Crystal & Space group & System & experiment & Functional & K_0 [GPa] \\
\hline
Cs3RbPd2C4 & Cm & - & - & PET-OMAD-S (machine-learned potential) & 32 \\
CsCl-type RuSi & Pm-3m & - & - & DFT-PBEsol & 279 \\
NaCl-type calcium monoselenide & - & at 6 GPa & CaSe (Fm-3m) at ambient pressure: bulk modulus = 52 GPa (298 K, isothermal) & DFT-PBEsol & 76 \\
LiYSe2 & R-3m & - & - & DFT-PBEsol & 46 \\
ScGaAl2N4 & I-4 & - & - & DFT-PBEsol & 181 \\
hexagonal nickel monoselenide & - & - & - & DFT-PBEsol & 138 \\
Ba2SrHg3 & P-3m1 & - & - & DFT-PBEsol & 30 \\
NaCl-type sodium iodide & - & - & bulk modulus = 14.9 GPa (single crystal, 298 K, from measured single-crystal elastic constants) & DFT (LDA) & 21 \\